Crystal & Symmetry & Theory & Minimum first-shell distance around Sr [angstrom] & Longest center-to-vertex distance in the Sr coordination polyhedron [angstrom] \\
\hline
SrTiF5 & C2/c & r²SCAN & 2.409 & 2.573 \\
BaSr$_2$NiO$_4$ & C2/c & HSE & 2.587 & 2.769 \\
SrV2O6 & C2/m & r²SCAN & 2.456 & 2.481 \\